Calculated properties

When TaNb2Cr2Mo (Cmmm) (-2.4% biaxial strain in the (010) plane) is calculated with r2SCAN, the maximum distance from Ta to its first-shell neighbors is 3.094 Å and the strain component in the direction normal to (010) is 2.409 %.